First-principles data

At the r2SCAN+rVV10 level, BaCO3(101) covered by Sr3BiN(100) shows a W_sep of 0.80 J/m2, a shortest nearest-neighbor distance across the interface of 2.61 Å and an interfacial dipole shift of 0.18 eV.